Relaxed structures from a DFT study of Co substituting for Al at the coincidence interface of Al-terminated θ-CuAl2(001) with Ta-terminated WC-type TaN(0001)

They can include metastable forms and reference structures, such as a clean host or a free molecule. Learned potentials proposed many of the starting structures, and made any amorphous part.

A periodic cell (Al61CoCu31N45Ta60, net moment 0.5 μB), relaxed in r2SCAN with the first 48 atoms held:
198
Lattice="6.0007 6.0007 0 -12.0015 6.0007 0 -0.9272 -0.064 23.9931" pbc="T T T"
Cu -1.676 2.666 0.045
Cu 0.016 4.354 0.049
Al -8.408 5.082 0.227
Al -3.831 6.52 0.214
Al -1 6.489 0.239
Al 1.745 6.916 0.224
Al -7.107 9.763 0.186
Al -3.812 3.678 0.258
Al -6.543 7.135 0.324
Al -4.467 9.224 0.326
Al 0.644 2.031 0.43
Al 2.367 4.183 0.426
Al 4.484 6.301 0.42
Al -0.233 8.9 1.346
N -9.531 5.256 20.32
N -7.523 7.259 20.347
N -5.535 9.249 20.348
N -1.137 2.862 20.418
N -3.934 3.651 20.368
N -6.737 4.447 20.389
N 0.883 4.844 20.41
N -1.928 5.659 20.368
N -12.331 6.046 20.366
N -4.745 6.469 20.356
N 2.879 6.842 20.411
N 0.071 7.654 20.395
N -10.321 8.055 20.365
N -2.721 8.462 20.39
N -8.333 10.058 20.376
Ta -4.314 2.047 21.843
Ta -5.137 4.861 21.806
Ta -7.973 5.676 21.791
Ta -0.339 6.023 21.839
Ta -10.721 6.429 21.774
Ta -3.154 6.846 21.805
Ta -8.712 8.436 21.81
Ta -3.969 9.682 21.793
Ta -6.727 10.421 21.815
Ta -1.525 1.22 21.89
Ta 0.488 3.234 21.888
Ta -2.366 4.076 21.852
Ta 2.478 5.23 21.939
Ta -5.948 7.657 21.87
Ta -1.124 8.832 21.93
Cu -6.841 4.748 23.86
Cu -3.059 8.53 23.858
Cu -11.805 5.641 23.961
Cu -9.945 7.494 23.956
Cu -8.186 8.439 1.934
Cu -5.737 10.859 1.937
Cu -2.836 2.043 1.964
Cu 0.613 5.517 2.012
Cu -5.307 5.317 2.062
Cu -2.553 8.107 2.135
Al -1.357 4.039 2.491
Al -9.65 6.346 2.546
Al -0.543 1.215 2.981
Al 1.487 3.235 3.021
Al 4.295 4.417 3.219
Al -7.665 4.381 3.268
Al -3.246 6.074 3.337
Al -6.383 7.296 3.254
Al -4.427 9.233 3.335
Al -4.563 3.215 3.371
Al 2.474 6.234 3.377
Al -0.483 7.283 3.455
Cu -8.521 8.144 4.247
Cu -2.459 2.326 4.319
Cu -5.475 11.311 4.257
Cu 0.45 5.22 4.42
Cu -5.496 5.292 4.44
Cu -2.48 8.233 4.592
Al -6.53 9.312 5.319
Al -10.479 7.223 5.394
Al -0.375 3.139 5.47
Al 2.528 4.231 5.49
Al -3.364 4.387 5.489
Al 4.438 6.275 5.498
Al -6.425 3.241 5.595
Al -7.613 6.069 5.61
Al -4.576 7.416 5.594
Al 1.478 7.286 5.688
Al -1.422 6.251 5.875
Al -3.563 10.153 5.865
Cu -8.406 8.195 6.646
Cu -2.433 2.373 6.706
Cu -5.602 11.378 6.7
Cu -5.37 5.374 6.797
Cu 0.533 5.051 6.852
Cu -2.245 8.203 7.161
Cu -5.603 8.966 7.503
Al 1.423 2.851 7.713
Al -7.857 10.389 7.788
Al -7.394 4.371 8.013
Al -2.651 4.947 8.016
Al -9.537 6.196 7.997
Al 0.395 8.311 8.063
Al -0.91 1.081 8.272
Al 2.122 6.219 8.307
Al -6.776 6.944 8.254
Al -4.099 7.186 8.43
Cu -0.715 3.568 8.487
Cu -3.615 9.688 8.806
Cu -3.042 2.528 8.947
Co -0.448 6.129 8.877
Cu -5.7 10.991 9.024
Cu -5.092 4.786 9.07
Cu -8.647 8.326 9.072
Al 0.749 4.891 10.689
Al 1.636 2.087 10.786
Al -1.222 2.86 10.818
Al 3.661 4.093 10.76
Al -6.819 4.425 10.82
Al -9.618 5.253 10.811
Al -1.948 5.673 10.767
Al -0.013 7.62 10.778
Al -2.756 8.427 10.828
Al -5.492 9.214 10.777
Al -0.387 0.164 10.937
Al -3.959 3.637 10.907
Al -4.764 6.449 10.893
Al 2.831 6.918 10.857
Al -7.54 7.205 10.879
Ta -1.544 1.257 13.138
Ta -4.358 2.039 13.115
Ta 0.467 3.257 13.078
Ta -2.328 4.057 13.107
Ta -5.142 4.846 13.148
Ta 2.458 5.252 13.077
Ta -7.94 5.643 13.091
Ta -0.335 6.043 13.148
Ta -10.725 6.457 13.109
Ta -3.128 6.844 13.115
Ta -5.935 7.657 13.099
Ta -8.735 8.461 13.13
Ta -1.14 8.839 13.102
Ta -3.938 9.649 13.13
Ta -6.735 10.448 13.11
N -1.14 2.864 14.583
N -3.944 3.655 14.586
N -6.75 4.454 14.583
N 0.865 4.853 14.576
N -9.543 5.261 14.577
N -1.942 5.66 14.592
N -12.342 6.06 14.579
N -4.744 6.46 14.587
N 2.852 6.854 14.584
N -7.541 7.257 14.573
N 0.048 7.658 14.594
N -10.345 8.069 14.577
N -2.738 8.454 14.581
N -5.546 9.262 14.58
N -8.346 10.067 14.576
Ta -1.538 1.255 16.032
Ta -4.337 2.051 16.031
Ta 0.464 3.255 16.024
Ta -2.337 4.052 16.028
Ta -5.136 4.85 16.026
Ta 2.464 5.255 16.026
Ta -7.937 5.654 16.013
Ta -0.334 6.051 16.032
Ta -10.739 6.458 16.015
Ta -3.136 6.852 16.025
Ta -5.937 7.654 16.016
Ta -8.737 8.457 16.017
Ta -1.136 8.852 16.028
Ta -3.936 9.654 16.017
Ta -6.739 10.458 16.017
N -1.136 2.856 17.49
N -3.936 3.651 17.485
N -6.738 4.451 17.477
N 0.866 4.854 17.491
N -9.537 5.256 17.462
N -1.935 5.654 17.485
N -12.342 6.059 17.474
N -4.738 6.456 17.475
N 2.864 6.854 17.492
N -7.537 7.257 17.466
N 0.065 7.654 17.49
N -10.34 8.062 17.472
N -2.732 8.455 17.478
N -5.538 9.256 17.467
N -8.341 10.061 17.476
Ta -4.332 2.048 18.946
Ta -2.33 4.05 18.941
Ta -5.133 4.85 18.929
Ta -7.93 5.65 18.913
Ta -0.327 6.051 18.946
Ta -10.734 6.455 18.911
Ta -3.129 6.853 18.929
Ta -5.931 7.653 18.921
Ta -8.732 8.455 18.921
Ta -3.929 9.651 18.914
Ta -6.734 10.454 18.923
Ta -1.532 1.254 18.953
Ta 0.468 3.253 18.952
Ta 2.469 5.252 18.955
Ta -1.13 8.851 18.951

A slab (Al61CoCu31N45Ta60), relaxed in r2SCAN with the first 48 atoms held:
198
Lattice="6.0007 6.0007 0 -12.0015 6.0007 0 0 0 35.52" pbc="T T F"
N 1.68 2.054 13.746
N -9.531 5.256 13.701
N -1.928 5.659 13.749
N 5.671 6.046 13.747
N -4.745 6.469 13.737
N -7.523 7.259 13.728
N -5.535 9.249 13.729
N -1.137 2.862 13.8
N -3.934 3.651 13.75
N 3.668 4.057 13.757
N -6.737 4.447 13.77
N 0.883 4.844 13.791
N 2.879 6.842 13.792
N 0.071 7.654 13.776
N -2.721 8.462 13.771
Ta -2.366 4.076 15.233
Ta -5.137 4.861 15.187
Ta -7.973 5.676 15.172
Ta -0.339 6.023 15.22
Ta -10.721 6.429 15.155
Ta -3.154 6.846 15.186
Ta 1.687 8.048 15.224
Ta -8.712 8.436 15.191
Ta -3.969 9.682 15.174
Ta -6.727 10.421 15.196
Ta -1.525 1.22 15.271
Ta 0.488 3.234 15.269
Ta 2.478 5.23 15.32
Ta -5.948 7.657 15.251
Ta -1.124 8.832 15.311
Cu -6.841 4.748 17.242
Cu -3.059 8.53 17.239
Cu -9.945 7.494 17.337
Cu -5.804 11.642 17.342
Cu -2.603 2.602 17.419
Cu -0.912 4.29 17.423
Al -4.739 3.614 17.632
Al -9.335 5.018 17.601
Al -1.927 6.425 17.613
Al -4.758 6.456 17.589
Al 0.818 6.852 17.598
Al -8.035 9.699 17.561
Al -7.471 7.071 17.698
Al -5.394 9.16 17.7
Al -0.283 1.967 17.804
Al 1.44 4.119 17.8
Al 3.557 6.237 17.795
Al -1.16 8.836 18.72
Ta -1.534 1.257 6.513
Ta 0.467 3.257 6.513
Ta -2.331 4.054 6.514
Ta -5.13 4.853 6.507
Ta 2.467 5.257 6.514
Ta -7.932 5.655 6.5
Ta -0.331 6.055 6.515
Ta -10.735 6.457 6.503
Ta -3.13 6.854 6.507
Ta -5.932 7.655 6.5
Ta 1.669 8.055 6.515
Ta -8.734 8.458 6.504
Ta -1.129 8.854 6.508
Ta -3.931 9.655 6.5
Ta -6.734 10.458 6.504
N 1.665 2.059 7.98
N -1.133 2.856 7.989
N -3.932 3.654 7.987
N 3.665 4.059 7.981
N -6.732 4.454 7.979
N 0.868 4.856 7.99
N -9.534 5.257 7.973
N -1.931 5.655 7.987
N 5.665 6.059 7.98
N -4.732 6.455 7.978
N 2.868 6.856 7.99
N -7.534 7.257 7.973
N 0.069 7.655 7.988
N -2.731 8.455 7.979
N -5.534 9.258 7.973
Ta -1.528 1.251 9.416
Ta 0.472 3.252 9.415
Ta -2.326 4.05 9.414
Ta -5.126 4.849 9.405
Ta 2.473 5.251 9.417
Ta -7.927 5.65 9.396
Ta -0.326 6.05 9.416
Ta -10.729 6.452 9.399
Ta -3.125 6.85 9.405
Ta -5.927 7.651 9.397
Ta 1.674 8.05 9.416
Ta -8.729 8.452 9.401
Ta -1.125 8.849 9.409
Ta -3.927 9.65 9.396
Ta -6.729 10.452 9.401
N -9.531 5.253 10.846
N 1.668 2.058 10.859
N -1.13 2.853 10.879
N -3.93 3.651 10.87
N 3.667 4.057 10.863
N -6.73 4.449 10.861
N 0.871 4.853 10.88
N -1.928 5.653 10.87
N 5.666 6.056 10.86
N -4.731 6.454 10.858
N 2.871 6.853 10.88
N -7.53 7.255 10.851
N 0.07 7.653 10.875
N -2.726 8.454 10.861
N -5.531 9.254 10.851
Ta -1.529 1.252 12.337
Ta 0.471 3.251 12.336
Ta -2.327 4.05 12.325
Ta -5.129 4.849 12.31
Ta 2.473 5.251 12.34
Ta -7.926 5.649 12.295
Ta -0.324 6.051 12.329
Ta -10.73 6.453 12.293
Ta -3.126 6.852 12.31
Ta -5.928 7.652 12.303
Ta 1.673 8.048 12.329
Ta -8.728 8.453 12.305
Ta -1.126 8.85 12.333
Ta -3.925 9.65 12.295
Ta -6.73 10.452 12.306
Cu -3.777 1.988 19.349
Cu -9.14 8.395 19.314
Cu -6.733 10.842 19.305
Cu -0.334 5.455 19.368
Cu -3.548 7.978 19.449
Cu -6.304 5.242 19.453
Al -2.267 3.931 19.874
Al -10.628 6.302 19.854
Al -1.507 1.152 20.378
Al 0.534 3.174 20.379
Al -7.387 7.195 20.648
Al -5.463 9.146 20.624
Al -2.683 10.329 20.604
Al -5.518 3.134 20.75
Al 3.377 4.302 20.68
Al -4.243 5.948 20.7
Al 1.534 6.134 20.723
Al -1.465 7.211 20.774
Cu -9.52 8.082 21.628
Cu -6.424 11.218 21.63
Cu -3.459 2.193 21.736
Cu -0.542 5.128 21.741
Cu -6.506 5.162 21.824
Cu -3.513 8.174 21.839
Al 0.423 1.256 22.76
Al -7.461 9.144 22.832
Al -1.475 3.145 22.938
Al 1.537 4.171 22.882
Al -4.357 4.256 22.912
Al -8.579 6.075 22.937
Al 3.485 6.161 22.884
Al -2.516 6.17 23.044
Al -5.558 7.223 22.989
Al 0.451 7.19 22.994
Al -1.498 9.099 22.988
Al -4.511 10.159 23.056
Cu -9.493 8.166 24.052
Cu -6.534 11.233 24.052
Cu -3.57 2.221 24.165
Cu -6.374 5.085 24.198
Cu -0.458 5.175 24.194
Cu -3.568 8.164 24.339
Cu -6.012 8.959 24.896
Al -10.571 6.265 25.119
Al -1.446 1.192 25.235
Al 0.536 3.035 25.193
Al -8.628 4.321 25.196
Al 1.778 5.955 25.231
Al 3.639 4.029 25.336
Al -7.655 7.005 25.319
Cu -1.968 3.688 25.479
Al -0.208 8.321 25.491
Al -4.288 4.322 25.692
Al -2.36 6.443 25.733
Al -5.059 6.912 26.013
Cu -3.569 2.03 26.585
Cu -6.51 4.964 26.55
Cu -6.266 11.108 26.606
Al -0.393 5.079 26.696
Cu -9.352 7.88 26.84
Cu -4.393 9.216 26.778
Al -6.888 8.859 27.381
Al 0.249 1.487 27.514
Al 1.912 4.043 27.499
Al -9.944 5.468 27.607
Al 3.734 6.097 27.575
Co -1.037 7.279 27.645
Al -2.046 9.483 27.696
Al -1.813 3.009 27.988
Al -5.379 3.098 28.015
Al 1.166 6.52 28.139
Al -7.623 6.484 28.224
Al -3.413 7.356 28.15
Al -5.207 5.57 28.702
Al -1.794 5.444 28.923

A slab (Al61CoCu31N45Ta60), relaxed in r2SCAN with the first 48 atoms held:
198
Lattice="6.0007 6.0007 0 -12.0015 6.0007 0 0 0 35.52" pbc="T T F"
N 1.68 2.054 13.746
N -9.531 5.256 13.701
N -1.928 5.659 13.749
N 5.671 6.046 13.747
N -4.745 6.469 13.737
N -7.523 7.259 13.728
N -5.535 9.249 13.729
N -1.137 2.862 13.8
N -3.934 3.651 13.75
N 3.668 4.057 13.757
N -6.737 4.447 13.77
N 0.883 4.844 13.791
N 2.879 6.842 13.792
N 0.071 7.654 13.776
N -2.721 8.462 13.771
Ta -2.366 4.076 15.233
Ta -5.137 4.861 15.187
Ta -7.973 5.676 15.172
Ta -0.339 6.023 15.22
Ta -10.721 6.429 15.155
Ta -3.154 6.846 15.186
Ta 1.687 8.048 15.224
Ta -8.712 8.436 15.191
Ta -3.969 9.682 15.174
Ta -6.727 10.421 15.196
Ta -1.525 1.22 15.271
Ta 0.488 3.234 15.269
Ta 2.478 5.23 15.32
Ta -5.948 7.657 15.251
Ta -1.124 8.832 15.311
Cu -6.841 4.748 17.242
Cu -3.059 8.53 17.239
Cu -9.945 7.494 17.337
Cu -5.804 11.642 17.342
Cu -2.603 2.602 17.419
Cu -0.912 4.29 17.423
Al -4.739 3.614 17.632
Al -9.335 5.018 17.601
Al -1.927 6.425 17.613
Al -4.758 6.456 17.589
Al 0.818 6.852 17.598
Al -8.035 9.699 17.561
Al -7.471 7.071 17.698
Al -5.394 9.16 17.7
Al -0.283 1.967 17.804
Al 1.44 4.119 17.8
Al 3.557 6.237 17.795
Al -1.16 8.836 18.72
Ta -1.534 1.257 6.513
Ta 0.467 3.257 6.513
Ta -2.331 4.054 6.514
Ta -5.13 4.853 6.507
Ta 2.467 5.257 6.514
Ta -7.932 5.655 6.5
Ta -0.331 6.055 6.515
Ta -10.735 6.458 6.503
Ta -3.13 6.854 6.507
Ta -5.932 7.655 6.5
Ta 1.669 8.055 6.515
Ta -8.735 8.458 6.504
Ta -1.129 8.854 6.508
Ta -3.931 9.655 6.5
Ta -6.734 10.458 6.504
N 1.665 2.059 7.98
N -1.133 2.856 7.989
N -3.932 3.654 7.987
N 3.665 4.059 7.981
N -6.732 4.454 7.979
N 0.868 4.856 7.99
N -9.534 5.257 7.973
N -1.931 5.655 7.987
N 5.665 6.059 7.98
N -4.732 6.455 7.978
N 2.867 6.856 7.99
N -7.534 7.258 7.973
N 0.069 7.655 7.988
N -2.731 8.455 7.979
N -5.534 9.258 7.973
Ta -1.528 1.251 9.416
Ta 0.472 3.252 9.415
Ta -2.326 4.05 9.414
Ta -5.126 4.849 9.405
Ta 2.473 5.252 9.417
Ta -7.927 5.65 9.396
Ta -0.326 6.05 9.416
Ta -10.729 6.452 9.399
Ta -3.126 6.85 9.405
Ta -5.927 7.651 9.397
Ta 1.674 8.05 9.416
Ta -8.729 8.453 9.401
Ta -1.125 8.849 9.409
Ta -3.927 9.65 9.396
Ta -6.729 10.452 9.401
N -9.531 5.253 10.846
N 1.668 2.058 10.859
N -1.131 2.853 10.879
N -3.93 3.651 10.87
N 3.667 4.057 10.863
N -6.73 4.449 10.861
N 0.871 4.853 10.88
N -1.928 5.653 10.87
N 5.666 6.056 10.86
N -4.731 6.454 10.858
N 2.87 6.853 10.88
N -7.53 7.255 10.851
N 0.07 7.653 10.875
N -2.726 8.454 10.861
N -5.532 9.254 10.851
Ta -1.529 1.252 12.337
Ta 0.471 3.251 12.336
Ta -2.327 4.05 12.325
Ta -5.129 4.849 12.31
Ta 2.473 5.251 12.34
Ta -7.926 5.649 12.294
Ta -0.324 6.051 12.329
Ta -10.731 6.453 12.293
Ta -3.126 6.853 12.31
Ta -5.928 7.652 12.303
Ta 1.673 8.048 12.329
Ta -8.728 8.454 12.305
Ta -1.126 8.85 12.333
Ta -3.925 9.65 12.295
Ta -6.73 10.452 12.306
Cu -3.77 1.995 19.338
Cu -0.332 5.458 19.346
Cu -9.148 8.384 19.328
Cu -6.723 10.843 19.319
Cu -3.563 7.988 19.448
Cu -6.314 5.239 19.461
Al -2.27 3.939 19.895
Al -10.608 6.279 19.886
Al -1.492 1.135 20.387
Al 0.538 3.157 20.379
Al -5.474 9.13 20.647
Al -2.67 10.315 20.628
Al -5.523 3.124 20.733
Al 3.412 4.26 20.712
Al -4.261 5.947 20.694
Al 1.582 6.094 20.659
Al -7.415 7.176 20.667
Al -1.476 7.21 20.742
Cu -3.444 2.169 21.716
Cu -0.525 5.123 21.69
Cu -9.524 8.078 21.67
Cu -6.413 11.202 21.659
Cu -6.513 5.154 21.836
Cu -3.501 8.174 21.844
Al 0.417 1.251 22.802
Al -1.48 3.134 22.888
Al -4.379 4.201 22.875
Al 1.527 4.16 22.859
Al -2.56 6.122 22.941
Al 3.489 6.138 22.899
Al 0.489 7.182 22.876
Al -7.474 9.147 22.901
Al -8.585 6.079 22.973
Al -5.562 7.241 22.976
Al -1.471 9.078 23.031
Al -4.492 10.131 23.096
Cu -0.503 5.217 24.088
Cu -9.543 8.185 24.112
Cu -6.528 11.233 24.091
Cu -3.579 2.122 24.185
Cu -6.418 5.162 24.224
Cu -3.521 8.091 24.363
Cu -5.938 8.929 24.912
Al -10.524 6.213 25.113
Al 0.418 3.16 25.224
Al 1.846 5.775 25.226
Al -1.448 1.22 25.272
Al -2.571 10.24 25.252
Cu -2.112 3.808 25.367
Al -7.651 7.022 25.353
Al 3.72 3.902 25.455
Al -4.603 4.03 25.494
Al 0 7.634 25.525
Al -2.361 6.273 25.611
Al -5.011 6.793 26.01
Co -0.217 5.281 26.516
Cu -6.568 4.982 26.646
Cu -6.184 10.986 26.615
Cu -3.384 2.13 26.735
Cu -9.365 7.873 26.839
Cu -4.281 9.064 26.78
Al -6.714 8.74 27.427
Al 0.291 1.268 27.529
Al 1.641 3.976 27.467
Al 3.729 5.801 27.499
Al -1.116 3.311 27.635
Al -9.897 5.363 27.572
Al -3.234 4.777 27.682
Al 1.279 6.504 27.948
Al -2.079 9.422 27.85
Al -5.429 3.052 28.035
Al -1.257 6.807 28.087
Al -7.724 6.529 28.291
Al -3.795 7.334 28.488
Al -5.525 5.454 29.072

A slab (Al61CoCu31N45Ta60), relaxed in r2SCAN with the first 48 atoms held:
198
Lattice="6.0007 6.0007 0 -12.0015 6.0007 0 0 0 35.52" pbc="T T F"
N 1.68 2.054 13.746
N -9.531 5.256 13.701
N -1.928 5.659 13.749
N 5.671 6.046 13.747
N -4.745 6.469 13.737
N -7.523 7.259 13.728
N -5.535 9.249 13.729
N -1.137 2.862 13.8
N -3.934 3.651 13.75
N 3.668 4.057 13.757
N -6.737 4.447 13.77
N 0.883 4.844 13.791
N 2.879 6.842 13.792
N 0.071 7.654 13.776
N -2.721 8.462 13.771
Ta -2.366 4.076 15.233
Ta -5.137 4.861 15.187
Ta -7.973 5.676 15.172
Ta -0.339 6.023 15.22
Ta -10.721 6.429 15.155
Ta -3.154 6.846 15.186
Ta 1.687 8.048 15.224
Ta -8.712 8.436 15.191
Ta -3.969 9.682 15.174
Ta -6.727 10.421 15.196
Ta -1.525 1.22 15.271
Ta 0.488 3.234 15.269
Ta 2.478 5.23 15.32
Ta -5.948 7.657 15.251
Ta -1.124 8.832 15.311
Cu -6.841 4.748 17.242
Cu -3.059 8.53 17.239
Cu -9.945 7.494 17.337
Cu -5.804 11.642 17.342
Cu -2.603 2.602 17.419
Cu -0.912 4.29 17.423
Al -4.739 3.614 17.632
Al -9.335 5.018 17.601
Al -1.927 6.425 17.613
Al -4.758 6.456 17.589
Al 0.818 6.852 17.598
Al -8.035 9.699 17.561
Al -7.471 7.071 17.698
Al -5.394 9.16 17.7
Al -0.283 1.967 17.804
Al 1.44 4.119 17.8
Al 3.557 6.237 17.795
Al -1.16 8.836 18.72
Ta -1.534 1.257 6.513
Ta 0.467 3.257 6.513
Ta -2.331 4.055 6.514
Ta -5.13 4.853 6.507
Ta 2.467 5.257 6.514
Ta -7.932 5.655 6.5
Ta -0.331 6.055 6.515
Ta -10.735 6.458 6.503
Ta -3.13 6.854 6.507
Ta -5.932 7.655 6.5
Ta 1.669 8.055 6.515
Ta -8.735 8.458 6.504
Ta -1.129 8.854 6.508
Ta -3.931 9.655 6.5
Ta -6.734 10.458 6.504
N 1.665 2.059 7.98
N -1.133 2.856 7.989
N -3.932 3.654 7.987
N 3.665 4.059 7.981
N -6.732 4.454 7.979
N 0.867 4.856 7.99
N -9.534 5.257 7.973
N -1.931 5.655 7.987
N 5.665 6.059 7.98
N -4.732 6.455 7.978
N 2.867 6.856 7.99
N -7.534 7.258 7.973
N 0.069 7.655 7.988
N -2.731 8.455 7.979
N -5.534 9.258 7.973
Ta -1.528 1.251 9.416
Ta 0.472 3.252 9.416
Ta -2.326 4.05 9.414
Ta -5.126 4.849 9.405
Ta 2.473 5.252 9.417
Ta -7.927 5.65 9.396
Ta -0.326 6.05 9.416
Ta -10.729 6.452 9.399
Ta -3.126 6.85 9.405
Ta -5.927 7.651 9.397
Ta 1.674 8.05 9.416
Ta -8.729 8.453 9.401
Ta -1.125 8.849 9.409
Ta -3.927 9.65 9.396
Ta -6.729 10.452 9.401
N -9.531 5.253 10.846
N 1.668 2.058 10.859
N -1.13 2.853 10.879
N -3.93 3.651 10.87
N 3.667 4.057 10.863
N -6.73 4.449 10.861
N 0.871 4.853 10.88
N -1.928 5.653 10.87
N 5.666 6.056 10.86
N -4.731 6.454 10.858
N 2.87 6.853 10.88
N -7.53 7.255 10.851
N 0.07 7.653 10.875
N -2.726 8.454 10.861
N -5.532 9.254 10.851
Ta -1.529 1.252 12.337
Ta 0.471 3.252 12.337
Ta -2.327 4.05 12.325
Ta -5.129 4.849 12.311
Ta 2.473 5.251 12.34
Ta -7.926 5.649 12.294
Ta -0.324 6.051 12.329
Ta -10.731 6.453 12.293
Ta -3.126 6.853 12.311
Ta -5.928 7.652 12.303
Ta 1.673 8.048 12.33
Ta -8.728 8.454 12.305
Ta -1.127 8.851 12.333
Ta -3.925 9.65 12.295
Ta -6.73 10.452 12.306
Cu -3.765 1.936 19.348
Cu -9.157 8.412 19.332
Cu -6.72 10.838 19.328
Cu -6.221 5.242 19.42
Cu -0.289 5.449 19.372
Cu -3.532 7.933 19.444
Al -2.212 3.883 19.845
Al -10.614 6.302 19.856
Al -1.479 1.117 20.389
Al 0.568 3.176 20.404
Al -7.405 7.182 20.623
Al -5.457 9.132 20.648
Al -2.678 10.333 20.58
Al -5.481 3.138 20.731
Al -4.171 5.874 20.722
Al 3.45 4.249 20.767
Al 1.573 6.104 20.778
Al -1.442 7.183 20.777
Cu -3.408 2.221 21.707
Cu -9.499 8.088 21.677
Cu -6.389 11.215 21.687
Cu -0.521 5.118 21.76
Cu -6.511 5.166 21.756
Cu -3.47 8.171 21.807
Al 0.461 1.254 22.846
Al 1.549 4.191 22.924
Al 3.5 6.148 22.931
Al -5.516 7.222 22.885
Al -1.469 3.162 22.997
Al -4.415 4.227 22.998
Al -8.577 6.082 22.965
Al 0.475 7.189 23.043
Al -7.357 9.135 22.978
Al -1.433 9.12 22.959
Al -2.523 6.101 23.095
Al -4.481 10.159 23.096
Cu -3.469 2.16 24.148
Cu -6.545 5.141 24.121
Cu -9.407 8.164 24.094
Cu -6.504 11.223 24.129
Cu -3.391 8.173 24.217
Cu -0.508 5.105 24.268
Cu -2.857 4.387 25.145
Al -1.436 1.288 25.228
Al 0.566 3.064 25.169
Al 1.613 6.086 25.24
Al -10.533 6.245 25.186
Al -4.663 6.206 25.201
Cu -5.609 9.056 25.232
Al -5.409 3.209 25.31
Al 3.524 4.199 25.284
Al -8.614 4.329 25.293
Al -7.352 7.223 25.308
Al -1.28 7.169 25.384
Cu -6.587 5.045 26.585
Al -3.512 8.114 26.601
Cu -6.396 11.284 26.649
Cu -3.493 2.318 26.7
Cu -9.468 8.081 26.665
Al -1.013 4.719 26.843
Co -5.635 7.258 27.266
Al -7.201 9.121 27.41
Al -0.198 2.003 27.508
Al 1.649 4.163 27.507
Al -3.784 5.202 27.453
Al 3.476 6.116 27.499
Al 0.852 6.68 27.711
Al -10.374 5.998 27.871
Cu -4.864 9.636 27.91
Al -7.873 6.68 28.017
Al -5.643 3.202 28.055
Al -1.655 7.115 28.242
Al -2.347 10.001 28.188
Al -5.86 5.546 29.2
Al -4.066 7.592 29.186
